HSE06 run on InAlSe2 in P-1 finished: mean electron mass = 0.36 electron masses